Formula, Symmetry, Theory, Remark, net magnetization [μ_B/atom]
ordered Er5BiPtSn3.5Ge1.5O21, "C2/m, no. 12", DFT (r2SCAN), 4f moments left out, 0.00
ordered In0.5Al0.5Te, "R3m, no. 160", r2SCAN+rVV10, -, 0.00
Pt5Hf4SnS20, "C2/m, no. 12", r2SCAN+rVV10, -, 0.00
Pd5GeSb, "P4/mmm, no. 123", vdW-DF-cx, -, 0.00
CsNiPb4, "I4/mcm, no. 140", DFT (r2SCAN), -, 0.00
Ti2O3F2, "I41/amd, no. 141", DFT (r2SCAN), -, 0.00
BaCeN2, "Cm, no. 8", DFT (r2SCAN), -, 0.00
Na3Au5S4, "Ccce, no. 68", DFT (r2SCAN), -, 0.00
CuBe2BS4, Pmn21, DFT (PBEsol), -, 0.00
LiTiO(AsO4), "Cmme, no. 67", HSE06+D3, -, 0.00
BeAl2Se4, I-42m, r2SCAN+rVV10, -, 0.00
Cu6AlTa7O22, "R-3, no. 148", r2SCAN+U, -, 0.00
Ga4BiSb3, "P-43m, no. 215", DFT (r2SCAN), -, 0.00
Li2ZnGa2O5, Cm, hybrid DFT (HSE06), -, 0.00
TmH2, Fm-3m, DFT (r2SCAN), 4f moments left out, 0.00
RhTa13O34, P1, r2SCAN+rVV10, -, 0.00
CaZn2Al2Ge2, P-3m1, DFT (r2SCAN), -, 0.00
MgAlSiAs3, C2221, DFT (r2SCAN), -, 0.00
Zn2AuGaTe4, I-42m, DFT (r2SCAN), -, 0.00
Tb3Al, R-3m, DFT (r2SCAN), 4f moments left out; the magnetic order is undecided, 0.18
AcCd2, "Imma, no. 74", DFT (r2SCAN), -, 0.00
Si3N4, P2/m, DFT (r2SCAN), -, 0.00
W4PCl11, "C2/m, no. 12", r2SCAN+U+rVV10, -, 0.00
PtTiO4, Pnma, DFT (r2SCAN), -, 0.00
Ti3AgN, "Pm-3m, no. 221", DFT (r2SCAN), -, 0.00
Ag2InGaTe4, I-4, DFT (r2SCAN), -, 0.00
Lu3ScO6, "Ia-3, no. 206", DFT (r2SCAN), -, 0.00
Rb5HoO4, "Pmmn, no. 59", r2SCAN+rVV10, 4f moments left out, 0.00
A15 Nb3Sn, -, DFT (r2SCAN), the magnetic order is undecided, 0.13
ordered Ba0.5Sr0.5B6O4N4, "C2, no. 5", hybrid DFT (HSE06), -, 0.00
ZrNb5, "P4/mmm, no. 123", DFT (r2SCAN), -, 0.00
BeS2, "P-421m, no. 113", hybrid DFT (HSE06), -, 0.00